Computed values

When samarium oxyfluoride (space group Pnma) is calculated with r2SCAN, the specific heat cv at 298 K is 0.341 J/(g K).
When CoAuF6 (space group P-1) (at 300 K) is calculated with r2SCAN+U+rVV10, the v_median of heat carriers along the axis of smallest κ is 1.8 km s⁻¹ and the κ-weighted median phonon lifetime for transport along the least conductive direction is 7.6 ps.